First-principles data

Q: What does r2SCAN give for a Ga atom (neighbours O at 1.88, 1.90, 1.96 and 2.00 Å; H at 1.68 Å; nearest metal In at 2.95 Å; 1.68 Å from the defect) at an O vacancy holding two H (charge +2; as one H on metal and a hydroxyl; the missing O was bonded to 2 In, 1 Ga and 1 Zn; nearest metals Ga at 2.0 Å, In at 2.2 Å, Zn at 2.5 Å, In at 2.5 Å and Zn at 3.2 Å) in InGaZnO4 (amorphous) (remark: not checked against measurements; a learned potential made the glass; without the cell's charged background, about 0.2 eV higher per unit of positive charge; with the core hole its sign may differ)?
A: The initial-state chemical shift of the Ga 1s binding energy from its mean in the defect-free film is 0.33 eV and the change in the atom's initial-state Ga 1s binding energy on introducing the defect is 0.31 eV.